DFT results

1. hexagonal La2O3 (space group P-3m1), Ni on La's site, charge -2, spin 1/2, about C1 symmetry, nucleus: La with 7 O at 2.33 to 2.98 Å, 3.51 Å from the atom with the most spin, mean of 2 alike: r²SCAN on HSE06 geometries (remark: hardly checked against measurements for such a metal; the isotropic part lacks core polarization) ¹³⁹La isotropic hyperfine coupling constant -6.37 MHz, axial component T of the ¹³⁹La A-tensor (A∥ = a_iso + 2T) 0.60 MHz